Calculated properties

## gaseous SO(OH)2, name: sulfurous acid
G0W0@ωB97X-D3(BJ)//ωB97X-D3(BJ) results
vertical ionization energy from occupied level 7 (counted from the HOMO, degenerate levels as one): 17.0 eV
vertical ionization energy from occupied level 8 (counted from the HOMO, degenerate levels as one): 17.7 eV
vertical ionization energy from occupied level 9 (counted from the HOMO, degenerate levels as one): 19.5 eV